Calculated properties

We ran HSE06 hybrid DFT on N on Si's site near the interface of nitrided SiO2 on Si(001) (at a depth of 2.6 Å in the Si from interface 1) (remark: one site in one model; one charge is only metastable; includes a wider rearrangement of the stack; this method missed its lab check) and found that its ε(-1/-2) − E_VBM, Si is 1.23 eV.